Calculated properties

Formula; Case; Theory; Remark; Result
(101) surface of α-cristobalite SiO2 with 4.9 Q³ silanols/nm²; "band of the rock of CH3 bonded to Si (the higher in wavenumber of 2 such; 2 modes per cell) at the reacting site after the step O-H* + SiMe2(NMe2)2 → O-SiMe2(NMe2)* + HNMe2, 1.6 nm² supercell"; r2SCAN+rVV10; "such values missed their lab check in r2SCAN+rVV10; the product may have lower forms"; "min. harmonic freq. in the band 840 cm⁻¹; harmonic wave number of the uppermost mode in the band 859 cm⁻¹; harmonic wavenumber for polarization perpendicular to the surface 858 cm⁻¹; harmonic vibrational wavenumber for polarisation in the surface plane 843 cm⁻¹"
otherwise H-saturated Si(110) surface; "band of the bend of SiH bonded to Ge and two Si (mixed with the bend of SiH bonded to three Si; 2 modes per cell) at the reacting site after the step Cl* + H* → HCl(g) (at two bonded surface atoms (Si-Cl and Ge-H)), 1.3 nm² supercell"; PBEsol; "not checked against measurements; the product may have lower forms; rough, from few k-points"; infrared intensity per cell, sum of the two in-plane polarizations 440 km/mol